{"formula": "CaN₂Zr", "sg": "R-3m", "xc": "r²SCAN", "volume [Å³ per atom]": 13}